First-principles data

Formula, Case, Functional, Remark, Result
V_O near the a-SiO2/1L-MoS2 interface, "a-SiO2 side, 5.5 Å from interface 2, site with 2 Si nearest neighbors", HSE06+D3(BJ), one site in one model; this method missed its lab check, isotropic Si-29 hyperfine coupling of the atom with the most spin (charge state +1) -1186.5 MHz
interstitial-type Si defect near the boundary of a SiO2 layer on Si3N4, "2.3 Å deep in a-Si3N4 from interface 1, 2 N bonded in charge state +2, 1 N + 3 Si bonded in charge state -2", HSE, one site in one model; its rebonding leaves an atom further out short of a bond; this method missed its lab check, isotropic Si-29 hyperfine coupling of the atom with the most spin (charge state +1) -403.5 MHz
an O vacancy near the interface of SiO2 on the polar faces of 4H-SiC (model 3), "1.1 Å into the amorphous SiO2 from interface 1, the Si face, (0001), of 4H-SiC against SiO2, at a site bonded to 2 Si", HSE, one site in one model; this method missed its lab check, isotropic Si-29 hyperfine coupling of the atom with the most spin (charge state +1) -1120.9 MHz
interstitial Si near the interface of SiO2 on Si(001) (model 3), "in a-SiO2, 0.2 Å from interface 1, bonded to 2 O + 2 Si for q = +2 and 1 O + 2 Si for q = 0", HSE, one site in one model; the defect moves or rebonds away from this site; its depth differs with its charge; this method missed its lab check, isotropic Si-29 hyperfine coupling of the atom with the most spin (charge state +1) -384.7 MHz
interstitial Si near the interface of Si4O5N2 on Si(001), "1.6 Å into the Si from interface 1, bonded to 5 Si at charge +2, bonded to 4 Si at charge -1", HSE, one site in one model; the defect moves or rebonds away from this site; this method missed its lab check, isotropic Si-29 hyperfine coupling of the atom with the most spin (charge state -1) -12.2 MHz
interstitial H near the interface of SiO2 on relaxed Si0.5Ge0.5(001), "0.3 Å into the Si0.5Ge0.5 from interface 1, bonded to 2 Si at charge +1, bonded to 1 Si at charge -1", HSE, one site in one model; this method missed its lab check, isotropic Si-29 hyperfine coupling of the atom with the most spin (charge state 0) -333.0 MHz
Si vacancy defect near the (001) Si/HfSiO4 interface, "on the Si side, 8.6 Å from interface 1 (HfSiO4 on the top (001) face of Si), site with 4 Si nearest neighbors", HSE, one site in one model; this method missed its lab check, isotropic Si-29 hyperfine coupling of the atom with the most spin (charge state +1) -265.7 MHz
an O vacancy with added F near the interface of monoclinic HfO2(001) on amorphous SiO2, 0.7 Å into the monoclinic HfO2 from interface 1, HSE, one site in one model; its rebonding leaves an atom further out short of a bond; this method missed its lab check, isotropic Si-29 hyperfine coupling of the atom with the most spin (charge state 0) -1244.8 MHz
near-interface Si vacancy with added H at Si3N4 on Si(001), "3.8 Å deep in Si, measured from interface 1", HSE, one site in one model; this method missed its lab check, isotropic Si-29 hyperfine coupling of the atom with the most spin (charge state 0) -290.4 MHz
an O vacancy near the interface of SiO2 on Si0.75Ge0.25(110) strained to Si, "5.1 Å into the amorphous SiO2 from interface 1, at a site bonded to 2 Si", HSE, one site in one model; the carrier is trapped on other atoms nearby; its rebonding leaves an atom further out short of a bond; the defect moves or rebonds away from this site; this method missed its lab check, isotropic Si-29 hyperfine coupling of the atom with the most spin (charge state +1) -214.6 MHz
a Si vacancy with added 2 H near the interface of pseudomorphic Si0.75Ge0.25 on Si(001), 3.4 Å into the Si from interface 1, HSE, one site in one model; this method missed its lab check, isotropic Si-29 hyperfine coupling of the atom with the most spin (charge state +1) -206.3 MHz